[r2SCAN] Ca3MgGa (Pm-3m): average volume per atom = 30.1 Å^3/atom
[r²SCAN+rVV10] Ra2SrN2 (P-3m1): average volume per atom = 26.9 Å^3/atom
[r2SCAN] MnRh2Ir5 (I4/mmm): average volume per atom = 13.9 Å^3/atom
[r²SCAN+rVV10] CsK2Na3Cl6 (C2/m): average volume per atom = 27.4 Å^3/atom
[r2SCAN] Ti2MoGe (P4/mmm): average volume per atom = 15.6 Å^3/atom
[r2SCAN] Ni3InSn2 (P6/mmm): average volume per atom = 17.0 Å^3/atom
[r2SCAN] LaPd2In5 (Immm): average volume per atom = 23.0 Å^3/atom
[r2SCAN] BaAlTaO5 (C2/c): average volume per atom = 14.1 Å^3/atom
[r2SCAN] Pt2HfO6 (P-31m): average volume per atom = 11.4 Å^3/atom
[r2SCAN] Hf4Co7Ge6 (Im-3m): average volume per atom = 14.0 Å^3/atom
[r2SCAN] Ga2Sn3 (R-3c): average volume per atom = 24.7 Å^3/atom
[r2SCAN] La2UPuN4 (P2/m): average volume per atom = 16.4 Å^3/atom
[r²SCAN+rVV10] CsNaHfS3 (Cmcm): average volume per atom = 28.1 Å^3/atom
[r2SCAN] MnAu6Ge (I4/mmm): average volume per atom = 17.5 Å^3/atom
[r²SCAN+rVV10] BaSr2CaCl8 (Pmmm): average volume per atom = 28.2 Å^3/atom
[r2SCAN] MgCrRh2 (P4/mmm): average volume per atom = 14.1 Å^3/atom